DFT results

| formula | theory | remark | result |
|---|---|---|---|
| RuS₂(100)/BaSnO₃(100) stack | r2SCAN+rVV10 | - | work of separation W_sep 1.08 J/m2; shortest interatomic distance across the interface 2.55 Å; interface dipole barrier -0.566 eV |
| R-3 CrBr3(0001) on R-3m NiBr2(0001) | r2SCAN+rVV10 | - | work of separation W_sep 0.238 J/m2; shortest interatomic distance across the interface 3.78 Å; interface dipole barrier 0.0124 eV |
| F-43m ZnS(100) on I-42m Cu2HgGeS4(001) | r2SCAN+rVV10 | - | work of separation W_sep 1.22 J/m2; shortest interatomic distance across the interface 2.27 Å; interface dipole barrier 0.698 eV |
| Ba₂MgWO₆(110)/InP(110) stack | r2SCAN+rVV10 | - | work of separation W_sep 0.696 J/m2; shortest interatomic distance across the interface 2.16 Å; interface dipole barrier -0.980 eV |
| Pm-3m YMg(100) on P42/mnm GeO2(100) | r2SCAN+rVV10 | this method failed a lab check: work of separation | work of separation W_sep 3.33 J/m2 |
| Ag(100)/ZnSnSb₂(100) stack | r2SCAN+rVV10 | this method failed a lab check: work of separation | work of separation W_sep 1.08 J/m2 |
| tetragonal GeO₂(110)/TiO₂(110) [P4₂/mnm] stack, coincidence cell 2 | r2SCAN+rVV10 | - | work of separation W_sep 2.39 J/m2; shortest interatomic distance across the interface 1.90 Å; interface dipole barrier 0.959 eV |
| Cd(0001)/TaN(10−11) (ε-TaN type) stack | r2SCAN+rVV10 | - | work of separation W_sep 1.51 J/m2; metal–substrate work of adhesion Wa (not exceeding 2σ_metal) 0.919 J/m2; contact angle 0 °; interface spacing 2.07 Å |
| TaB₂(10-12)/NiSb₂(010) stack, coincidence cell 4 | r2SCAN+rVV10 | - | work of separation W_sep 2.22 J/m2; shortest interatomic distance across the interface 2.27 Å; contact potential difference V_CPD -0.510 eV |
| Nb₃Se₄(10-10)/Co₂Si(100) stack | r2SCAN+rVV10 | - | work of separation W_sep 2.42 J/m2; shortest interatomic distance across the interface 2.27 Å; contact potential difference V_CPD -0.485 eV |
| TmOI(001)/CaCd₂P₂(0001) stack | r2SCAN+rVV10 | - | work of separation W_sep 0.322 J/m2; shortest interatomic distance across the interface 3.26 Å; interface dipole barrier -0.645 eV |
| MgSe(100)/SrTiO₃(100) stack, coincidence cell 2 | r2SCAN+rVV10 | - | work of separation W_sep 0.680 J/m2; shortest interatomic distance across the interface 2.11 Å; interface dipole barrier 0.657 eV |
| AlAsO₄(0001)/LaBO₃(100) stack | r2SCAN+rVV10 | - | work of separation W_sep 1.67 J/m2; shortest interatomic distance across the interface 1.78 Å; interface dipole barrier 0.981 eV |
| hexagonal La(0001)/SbI₃(0001) stack | r2SCAN+rVV10 | this method failed a lab check: work of separation | work of separation W_sep 1.82 J/m2 |
| GaSb(110)/SrTa₂O₆(001) stack | r2SCAN+rVV10 | - | work of separation W_sep 0.383 J/m2; shortest interatomic distance across the interface 1.95 Å; interface dipole barrier 1.19 eV |
| P42/n Nb3Si(100) on Fddd TiGe2(111) | r2SCAN+rVV10 | - | work of separation W_sep 3.38 J/m2; shortest interatomic distance across the interface 2.37 Å; contact potential difference V_CPD -0.632 eV |
| P63/mmc BN(0001) on P4/nmm ThOTe(001) | r2SCAN+rVV10 | - | work of separation W_sep 0.296 J/m2; shortest interatomic distance across the interface 3.59 Å; interface dipole barrier -0.205 eV |
| Na(110)/YB₆(110) stack, coincidence cell 4 | r2SCAN+rVV10 | - | work of separation W_sep 1.88 J/m2; shortest interatomic distance across the interface 2.69 Å; contact potential difference V_CPD -2.55 eV |
| P-4m2 HgCdTe2(100) [zincblende (110)] on I-42d CuInSe2(110) | r2SCAN+rVV10 | - | work of separation W_sep 0.345 J/m2; shortest interatomic distance across the interface 2.74 Å; interface dipole barrier -0.432 eV |
| P21/c MoO2(010) on P4/mmm MnGa(101) | r2SCAN+rVV10 | - | work of separation W_sep 1.42 J/m2; shortest interatomic distance across the interface 2.00 Å; contact potential difference V_CPD 1.63 eV |
| Pbcn V2C(110) on Fd-3m C(110) | r2SCAN+rVV10 | this method failed a lab check: work of separation | work of separation W_sep 6.31 J/m2 |
| HoN(100)/AlInN₂(010) [wurtzite (10-10)] stack | r2SCAN+rVV10 | - | work of separation W_sep 1.64 J/m2; shortest interatomic distance across the interface 2.25 Å; interface dipole barrier -0.843 eV |
| Cu(111)/HfO₂(111) (baddeleyite type) stack | r2SCAN+rVV10 | this method failed a lab check: a work of adhesion's change between two substrates | work of separation W_sep 1.00 J/m2; metal–substrate work of adhesion Wa (not exceeding 2σ_metal) 0.997 J/m2; contact angle 118 ° |
| Nb(111)/InSe(0001) [P-6m2] stack | r2SCAN+rVV10 | this method failed a lab check: work of separation | work of separation W_sep 2.39 J/m2 |
| Im-3m Ta(110) on Fd-3m ZnGa2O4(110) | r2SCAN+rVV10 | this method failed a lab check: work of separation | work of separation W_sep 2.99 J/m2 |
| I4/mmm TiAl3(001) on Cmcm LaRh(010) | r2SCAN+rVV10 | - | work of separation W_sep 2.15 J/m2; shortest interatomic distance across the interface 2.56 Å; contact potential difference V_CPD 1.60 eV |
| ScPt₃(110)/cubic La₂O₃(110) stack | r2SCAN+rVV10 | this method failed a lab check: work of separation | work of separation W_sep 2.17 J/m2 |
| PtSb(10-10)/CuAl₂(101) stack, coincidence cell 3 | r2SCAN+rVV10 | - | work of separation W_sep 1.80 J/m2; shortest interatomic distance across the interface 2.45 Å; contact potential difference V_CPD -0.0399 eV |
| MnF₂(110)/InGaSb₂(100) [zincblende (110)] stack | r2SCAN+rVV10 | - | work of separation W_sep 0.434 J/m2; shortest interatomic distance across the interface 2.00 Å; interface dipole barrier 0.842 eV |
| Pt(111)/AgInO₂(01-12) stack | r2SCAN+rVV10 | this method failed a lab check: work of separation | work of separation W_sep 1.67 J/m2 |
| trigonal La₂O₃(0001)/tetragonal BaTiO₃(100) stack | r2SCAN+rVV10 | - | work of separation W_sep 1.55 J/m2; shortest interatomic distance across the interface 1.81 Å; interface dipole barrier -0.898 eV |
| Ir(001)/ilmenite-structured ZnTiO₃(10−14) stack | r2SCAN+rVV10 | this method failed a lab check: a work of adhesion's change between two substrates | work of separation W_sep 1.53 J/m2; metal–substrate work of adhesion Wa (not exceeding 2σ_metal) 1.53 J/m2; contact angle 125 ° |